DFT results

gaseous TeH(NCO), name: hydrido(isocyanato)tellurium
functional: ωB97X-D3(BJ)
Te Hirshfeld charge: 0.23 e
H Hirshfeld charge: 0.02 e
Hirshfeld charge on the isocyanato ligand: -0.24 e

HfO2 in the orthorhombic Pbcn structure with 6.25% Al on the cation sublattice and 1.56% charge-compensating vacancies on the O sublattice, in-plane lattice fixed to the polar phase's (001) plane at -1% biaxial strain, most stable orientation of this phase, one Hf30Al2O63 special quasirandom structure
functional: r2SCAN+rVV10
remark: not checked against measurements
ΔE relative to the polar Pca2_1 film: 47.0 meV per formula unit

ion-pair production in the gas phase (e + VO2(OH) → VO(OH)⁺ + O⁻ + e)
functional: r2SCAN-D4//ωB97X-D3(BJ)
remark: not checked against measurements; an electronic state is unsure
thermochemical threshold at 0 K: 12.54 eV

short-circuited Ta(110)/Hf0.5Zr0.5O2(001)/Ta(110) capacitor with a polar Pca2_1 film, sharp-interface monodomain model, 8 cation planes, ordered alloy supercell, Ta (bcc, Im-3m) strained to the film's in-plane cell, cubic fluorite reference for P
functional: r2SCAN+rVV10
remark: not checked against measurements
lower principal misfit strain in the electrode fitted to the film (+ tensile, − compressive): -4.0 %
higher principal misfit strain in the electrode fitted to the film (+ tensile, − compressive): -2.2 %

reaction Ir(MeCp)(cod)* → Ir(cyclo[C(CH2)CHCHCHCH])(cod)* + H* on Ir(111) precovered with 0.6 (MeCp) per nm², 1.61 nm² cell, cod: 1,5-cyclooctadiene
functional: r2SCAN+rVV10//rev-vdW-DF2
remark: the same calculation in rev-vdW-DF2 missed its lab check on clean surfaces' barriers
barrier height from the adsorbed reactant to the transition state: 0.67 eV

C-type (bixbyite) In2O3(111) without adsorbates, surface O atom (bonded to H and 3 In; 0.1 Å above the adsorbate-free surface's top heavy atom) beside reacted acetic acid (split into C2H3O2 (on In) and H (on O)), surface concentration Γ = 0.56 nm⁻²
functional: r2SCAN on r2SCAN+rVV10 geometries
remark: other products may be lower
Bader effective charge of oxygen in the ground state: -1.31 e
Bader charge of O with the core hole (hole charge included): -0.86 e

beta-silicon nitride [P6_3/m, no. 176], vanadium substituting for silicon, total magnetic moment 0 μB for q = +1 and 1 μB for q = 0
functional: hybrid DFT (HSE06)
mass-weighted displacement ΔQ between charge states +1 and 0: 0.77 amu^½ Å
maximum displacement of any atom between the q = +1 and q = 0 geometries: 0.07 angstrom

methylated amorphous SiO2 as a model for SiOCH, with 2.8 Si–CH3 nm⁻² and 1.4 OH nm⁻², reaction O-H* + SiMe3Cl → O-SiMe3* + HCl (SiMe3Cl = chlorotrimethylsilane), surface cell area 1.45 nm², p = 10 Pa
functional: transition-state theory on rev-vdW-DF2//r2SCAN+rVV10
remark: this method missed its lab check on sticking probabilities; one patch of a glass that a learned potential made; the slab may have a lower form
lg(r_net / s⁻¹) per site, competing pathways excluded, T = 150 °C: -10.1
lg(r_net / s⁻¹) per site, competing pathways excluded, T = 250 °C: -8.2
lg(r_net / s⁻¹) per site, competing pathways excluded, T = 350 °C: -7.0
lg(r_net / s⁻¹) per site, competing pathways excluded, T = 450 °C: -6.1